| crystal | system | functional | remark | core-level C 1s binding-energy shift (relative to C bonded to 3 H and C in gaseous tBuCOOH, a mean over 3 such atoms) [eV] |
|---|---|---|---|---|
| hydroxylated m-HfO₂(1̄11) slab with 2.3 singly coordinated and 2.3 bridge-bonded OH groups per nm² of surface | C atom (bonded to 3 H and C; one of 3 alike) of intact adsorbed tBuCOOH, coverage 0.76 per nm² | HSE06 ΔSCF on r²SCAN+rVV10 geometries | not checked against measurements; at best metastable, as a reacted form is lower | -0.65 |